DFT results

[DD-PBE0 on HSE06 geometries] HfZrO4 in Pc, Mn on Hf's site, polar orthorhombic phase, Hf and Zr in alternate (001) planes, charge -2, spin 5/2, about C1 symmetry: integrated spin density summed over all Hf sites = 0.02 electrons, integrated spin density summed over all Mn sites = 4.65 electrons, integrated spin density summed over all O sites = 0.30 electrons, integrated spin density summed over all Zr sites = 0.03 electrons
[RPBE on rescaled r2SCAN geometries] cubic copper in Fm-3m, substitutional Ta-P pair (both on Cu sites), 108-site supercell (remark: not checked against measurements; only an order of magnitude, with no vibrational entropy): common logarithm of the equilibrium pair formation constant at 100 °C (pairs over the product of unbound solutes, each normalised per host atom, at infinite dilution) = 5.9, common logarithm of the equilibrium pair formation constant at 400 °C (pairs over the product of unbound solutes, each normalised per host atom, at infinite dilution) = 3.7
[DD-PBE0 on HSE06 geometries] monoclinic HfO2 in P21/c, Ba on Hf's site next to W on Hf's site, charge +1, spin 1/2, about C1 symmetry, nucleus: O with 3 Hf at 2.01 to 2.88 Å, 1 O at 2.03 Å and 1 Ba at 2.45 Å, 2.03 Å from the atom with the most spin (remark: a lower, rearranged state exists): isotropic part of the ¹⁷O hyperfine tensor = -63.6 MHz, ¹⁷O anisotropic hfi parameter (A∥ − a)/2 = -70.0 MHz, oxygen-17 quadrupole coupling constant (QCC) = -5.81 MHz, site spin magnetisation (Voronoi-cell integration) = 0.412 electrons
[DFT (r2SCAN)] F at the Σ3 (111)[1-10] symmetric tilt grain boundary in bcc W, interstitial, 5.75 solute atoms per nm² (remark: the solute changed the boundary's structure): minimum F-W internuclear distance = 2.07 Å, Bader-analysis charge state of the fluorine solute (negative = electrons gained) = -0.80 e, change in grain boundary normal expansion with respect to the clean boundary = 0.27 Å